- Ba₃Cd/a-ZrO₂ interface: DFT-r2SCAN (remark: a learned potential made the glass; this method failed a lab check: effective work function on HfO₂) effective workfunction Φ_eff 3.533 eV